Simulation summary

| Crystal | Symmetry | Theory | Enthalpy of formation [eV atom⁻¹] |
|---|---|---|---|
| PbCuScSe2S | Cmcm | r2SCAN meta-GGA | -1.14 |
| CaGe(PO4)2 | C2/m, monoclinic | r2SCAN meta-GGA | -2.52 |
| CaIrZnAl | Cmc21, orthorhombic | r2SCAN meta-GGA | -0.57 |
| Ca3Ni7Pd2 | R-3m, rhombohedral | r2SCAN meta-GGA | -0.20 |
| C10H22N4S2 | P21/c | r2SCAN+rVV10 | -0.10 |
| CaNiZn4 | Pmma, orthorhombic | r2SCAN meta-GGA | -0.23 |
| KSr2RuO5 | Immm | r2SCAN meta-GGA | -2.19 |
| RbBaPuBr6 | P-31c | r2SCAN+U | -2.16 |
| Ce6Ru2Pb | C2/m | r2SCAN meta-GGA | -0.41 |
| K2PbMnI6 | R-3 | r2SCAN+U+rVV10 | -1.10 |
| KDyMgBr6 | P-31c | r2SCAN+rVV10 | -1.96 |
| Y6BiSe5 | C2/m, monoclinic | r2SCAN+rVV10 | -1.87 |
| SrIrGa4 | Cmcm | r2SCAN meta-GGA | -0.49 |
| Ca2NiZn4Ga3 | P-4m2, tetragonal | r2SCAN meta-GGA | -0.33 |
| Pd2AuBi | Fm-3m, cubic | r2SCAN meta-GGA | -0.19 |
| CaLa2Ni9 | R3m, rhombohedral | r2SCAN meta-GGA | -0.22 |
| Sn6Br5Cl7 | Amm2, orthorhombic | r2SCAN+rVV10 | -0.98 |
| YbMnSb2 | P4/nmm, tetragonal | r2SCAN meta-GGA | -0.70 |
| SrCu4Sb2 | P42/mnm, tetragonal | r2SCAN meta-GGA | -0.24 |
| U4PS3 | R-3m, rhombohedral | r2SCAN meta-GGA | -1.67 |
| In5Sn2Bi4 | P2/m, monoclinic | r2SCAN+rVV10 | 0.08 |
| Na2CaP2S6·8H2O | C2/c, monoclinic | r2SCAN+rVV10 | -1.11 |
| SnW2O8 | P2/c, monoclinic | r2SCAN meta-GGA | -2.12 |
| CuPdTe3 | P21/m, monoclinic | r2SCAN+rVV10 | -0.14 |